DFT results

We ran HSE06 hybrid DFT on Ba2CuTeO6 [C2/m] and found that its computed band gap Eg is 3.38 eV. We ran HSE06 hybrid DFT on KNa2RhF8 [P2/m] and found that its computed band gap Eg is 0.00 eV.